First-principles data

Calculations on a free-standing 1.2 nm thick (11-20) film of Ni2Al3 in P-3m1 (6 atomic layers, 300 K, current along [0001]) with r2SCAN (remark: not checked against measurements) yield a G_ball/W of 8.55 G₀/nm, a Sharvin conductance per unit cross section GSh/A of 0.552 ×10¹⁵ S/m², an area-normalized ballistic conductance relative to bulk of 1.29 and a ratio of electrical conductivity to that of the bulk for a common constant relaxation time of 1.05.
Calculations on a freestanding 0.22-nm-thick (110)-oriented thin film of tetragonal Al₃Os₂ in I4/mmm (1-atomic-layer slab, [11̄1̄] transport direction, 300 K) with r2SCAN (remark: not checked against measurements; magnetic here, unlike the bulk, perhaps spuriously) yield a G_ball/W of 2.06 G₀/nm, a Sharvin conductance per unit cross section GSh/A of 0.725 ×10¹⁵ S/m², an area-normalized ballistic conductance relative to bulk of 2.42, a ratio of electrical conductivity to that of the bulk for a common constant relaxation time of 3.31 and a majority-spin fraction of the ballistic conductance of 58 %.
With RPBE on rescaled r²SCAN geometries, we obtain for a freestanding 1.91-nm-thick (111)-oriented thin film of cubic tantalum nitride in Fm3̄m (conduction along [101̄] at 300 K, 15 layers of atoms, each face ending in tantalum) (remark: not checked against measurements) a G_ball/W of 23.2 G₀/nm, a Sharvin conductance per unit cross section GSh/A of 0.935 ×10¹⁵ S/m², an area-normalized ballistic conductance relative to bulk of 0.579 and a ratio of electrical conductivity to that of the bulk for a common constant relaxation time of 0.384.
Calculations on a freestanding 1.19-nm-thick (110)-oriented thin film of orthorhombic zirconium disilicide in Cmcm (20 atomic layers, symmetric Si termination, as-cut d12 = 0.37 Å to the subsurface Si layer, T = 300 K, I ∥ [001]) with PBEsol + non-self-consistent spin-orbit coupling on rescaled r²SCAN geometries (remark: not checked against measurements) yield a Sharvin conductance per width GSh/W at a Fermi-level offset of -0.2 eV of 4.34 G₀/nm, a Sharvin conductance per width GSh/W at a Fermi-level offset of -0.1 eV of 3.59 G₀/nm, a Sharvin conductance per width GSh/W at a Fermi-level offset of +0.1 eV of 4.38 G₀/nm and a Sharvin conductance per width GSh/W at a Fermi-level offset of +0.2 eV of 4.41 G₀/nm.
Calculations on a freestanding 1.79-nm-thick (001)-oriented thin film of orthorhombic platinum silicide in Pnma (atomic layers: 24, termination: Si on Pt (both faces), unrelaxed first interlayer spacing: 0.66 Å, temperature: 300 K, current direction: [100]) with r2SCAN (remark: not checked against measurements) yield a Sharvin conductance per width GSh/W at a Fermi-level offset of -0.2 eV of 8.61 G₀/nm, a Sharvin conductance per width GSh/W at a Fermi-level offset of -0.1 eV of 8.32 G₀/nm, a Sharvin conductance per width GSh/W at a Fermi-level offset of +0.1 eV of 8.02 G₀/nm and a Sharvin conductance per width GSh/W at a Fermi-level offset of +0.2 eV of 8.29 G₀/nm.
Calculations on a free-standing 1.85 nm thick (111) film of ScAl in Pm-3m (19 atomic layers, both faces Al-terminated, 300 K, current along [1-21]) with RPBE on rescaled r²SCAN geometries (remark: not checked against measurements) yield a G_ball/W of 5.78 G₀/nm, a Sharvin conductance per unit cross section GSh/A of 0.239 ×10¹⁵ S/m², an area-normalized ballistic conductance relative to bulk of 0.624 and a ratio of electrical conductivity to that of the bulk for a common constant relaxation time of 0.322.
With PBEsol on rescaled r²SCAN geometries, we obtain for a freestanding 0.62-nm-thick (010)-oriented thin film of orthorhombic titanium disilicide in Fddd (shortest axis: a, longest axis: c, atomic layers: 9, termination: Si on both faces (cut 0.72 Å above the next Ti layer), top-face adsorbate: ordered H, coverage: 4.9 atoms/nm², temperature: 300 K, transport direction: [101̄]) (remark: not checked against measurements) a G_ball/W of 2.75 G₀/nm, a Sharvin conductance per unit cross section GSh/A of 0.346 ×10¹⁵ S/m², an area-normalized ballistic conductance relative to bulk of 0.591, a ratio of electrical conductivity to that of the bulk for a common constant relaxation time of 0.258 and a ballistic conductance relative to the clean film along the same crystal direction of 0.756.
With r2SCAN, we obtain for a freestanding 2.06-nm-thick (0001)-oriented thin film of trigonal Al₃Pd₂ in P3̄m1 (atomic layers: 20, termination: Al on Pd (both faces), unrelaxed first interlayer spacing: 1.02 Å, temperature: 300 K, current direction: [11̄00]) (remark: not checked against measurements) a G_ball/W of 13.6 G₀/nm, a Sharvin conductance per unit cross section GSh/A of 0.511 ×10¹⁵ S/m², an area-normalized ballistic conductance relative to bulk of 0.934 and a ratio of electrical conductivity to that of the bulk for a common constant relaxation time of 0.971.
Calculations on a freestanding 0.44-nm-thick (100)-oriented thin film of cubic osmium monosilicide in Pm3̄m (conduction along [010] at 300 K, 3 layers of atoms, each face ending in silicon) with PBEsol + non-self-consistent spin-orbit coupling on rescaled r²SCAN geometries (remark: not checked against measurements) yield a Sharvin conductance per width GSh/W at a Fermi-level offset of -0.2 eV of 5.45 G₀/nm, a Sharvin conductance per width GSh/W at a Fermi-level offset of -0.1 eV of 4.15 G₀/nm, a Sharvin conductance per width GSh/W at a Fermi-level offset of +0.1 eV of 4.55 G₀/nm and a Sharvin conductance per width GSh/W at a Fermi-level offset of +0.2 eV of 4.63 G₀/nm.
With PBEsol on rescaled r²SCAN geometries, we obtain for a freestanding 2.88-nm-thick (001)-oriented thin film of tetragonal HfAl₃ in I4/mmm (D0₂₂ phase, N = 13 layers, double-sided Al termination, 300 K, j ∥ [010]) (remark: not checked against measurements) a Sharvin conductance per width GSh/W at a Fermi-level offset of -0.2 eV of 16.0 G₀/nm, a Sharvin conductance per width GSh/W at a Fermi-level offset of -0.1 eV of 15.6 G₀/nm, a Sharvin conductance per width GSh/W at a Fermi-level offset of +0.1 eV of 15.7 G₀/nm and a Sharvin conductance per width GSh/W at a Fermi-level offset of +0.2 eV of 15.3 G₀/nm.
Calculations on a free-standing 2.88 nm thick (101) film of Al3Ti in I4/mmm (D022 structure, 33 atomic layers, both faces Al-terminated and cut 0.87 Å above the next Al layer, 300 K, current along [1-1-1]) with RPBE on rescaled r²SCAN geometries (remark: not checked against measurements) yield a Sharvin conductance per width GSh/W at a Fermi-level offset of -0.2 eV of 19.2 G₀/nm, a Sharvin conductance per width GSh/W at a Fermi-level offset of -0.1 eV of 17.3 G₀/nm, a Sharvin conductance per width GSh/W at a Fermi-level offset of +0.1 eV of 13.5 G₀/nm and a Sharvin conductance per width GSh/W at a Fermi-level offset of +0.2 eV of 11.1 G₀/nm.
With PBEsol on rescaled r²SCAN geometries, we obtain for a freestanding 0.77-nm-thick (0001)-oriented thin film of hexagonal IrAl₃ in P6₃/mmc (6 atomic planes, both surfaces ending in Al 1.32 Å above the adjacent Al/Ir plane as cut, [11̄00] transport direction, at 300 K) (remark: not checked against measurements) a G_ball/W of 5.54 G₀/nm, a Sharvin conductance per unit cross section GSh/A of 0.555 ×10¹⁵ S/m², an area-normalized ballistic conductance relative to bulk of 2.10, a ratio of electrical conductivity to that of the bulk for a common constant relaxation time of 2.16 and a fraction of the ballistic conductance carried by the more conductive spin channel of 50 %.